According to r2SCAN+rVV10, the reaction SiH3* → SiH2* + H* (decomposition of an adsorbed fragment; the group's H moves to a surface Si atom that is three or more bonds from its site, and its Si atom bonds to a surface Si atom that is two bonds from its site) at the two atoms of one dimer (Si-SiH3 and Si-H) on otherwise clean silicon (001) surface with 2×1 periodicity and a single phosphorus atom immediately below the reaction site (surface supercell of 2.36 nm²) (remark: a bare dimer is flat rather than buckled in some state; its electronic state is in doubt) has a zero-point correction to the activation barrier of -0.10 eV.
At the optB88-vdW//rev-vdW-DF2 level, the reaction CH2NH2* → CHNH2* + H* on Si-terminated CoSi2(111) (remark: not checked against measurements) shows a reaction energy (each species adsorbed separately) of 0.12 eV.
According to ωB97M-V//PBE0-D3(BJ), the gas-phase reaction Si(vinyl)Cl3 → SiHCl3 + C2H2 (remark: not checked against measurements) has a reaction enthalpy at 298 K of 192.1 kJ/mol, a Gibbs energy of reaction at 298 K and 1 bar of 151 kJ/mol, a Gibbs energy of reaction at 500 K and 1 bar of 121 kJ/mol and a Gibbs energy of reaction at 700 K and 1 bar of 92 kJ/mol.
According to CCSD(T)//ωB97X-D3(BJ), the gas-phase dissociative electron attachment e⁻ + BCl(OMe) → B(OMe) + Cl⁻ (remark: not checked against measurements) has a thermochemical threshold energy at 0 K of -0.50 eV.
According to DFT-r2SCAN, an ordered substitutional alloy with Bi occupying 1/16 of the Si sites in Si (Fd-3m, no. 227) (F-43m Si15Bi cell, zero net charge, (111)[11-2] shear deformation with all other strains free to relax) has a strain energy (at 1.4% shear strain) of 0.5 meV/atom, a strain energy (at 3.5% shear strain) of 2.9 meV/atom, a strain energy (at 7% shear strain) of 10.7 meV/atom, a strain energy (at 10.5% shear strain) of 22.6 meV/atom, a strain energy (at 14% shear strain) of 38.9 meV/atom and a strain energy (at 17.5% shear strain) of 60.2 meV/atom.
At the r2SCAN on HSE06 geometries level, the V_C-V_C complex in 4H-SiC (4H polytype, charge -1, spin 1/2, on the quasi-cubic site of C and the quasi-cubic site of C, about C1 symmetry, nucleus: Si with 4 C at 1.88 to 1.89 Å, 3.05 Å from the atom with the most spin) shows a net spin on the atom (in its Voronoi cell) of 0.018 electrons.
According to HSE06 on r2SCAN geometries, an In atom (bonded to 6 O; 3.02 Å from the defect) at interstitial H (charge -1; as H on metal; nearest metals In at 1.8 Å, In at 2.2 Å, In at 2.5 Å, In at 3.0 Å and In at 3.2 Å) in amorphous In-Ga oxide (In:Ga = 2:1) (remark: such values missed their lab check, which had only other elements; a learned potential made the glass; usually not the lowest form at this charge; includes a lasting rearrangement of the glass) has a quadrupole coupling C_Q of ¹¹⁵In of 145 MHz.
According to ωB97M-V//r2SCAN+rVV10, the reaction Mo(CO)6 → Mo(CO)5* + CO at a full inhibitor layer of 2,2,6,6-tetramethyl-3,5-heptanedione (enol) (bound by Hthd + OH* → C11H19O2* + H2O; 1.4 per nm²), less one molecule per cell, on a-SiO2 slab with 4.1 surface OH per nm² (supercell area of 1.45 nm²) (remark: not checked against measurements; from a constrained structure, not a true saddle; one patch of a glass that a learned potential made; the slab has a lower form) has a transition-state energy (relative to the separated reactants) of 0.62 eV, an activation barrier (from the adsorbed state) of 1.51 eV and a shift of the transition-state energy by the inhibitor (inhibited less uninhibited surface, each at its best site) of 0.40 eV.